Computed values

TM gives Y3PdZn2 (space group P4/mmm, tetragonal) (+2.4% strain along [001], no Poisson relaxation) a mean density of states in a window of roughly ±0.2 eV centred on EF of 0.735 states/eV per atom.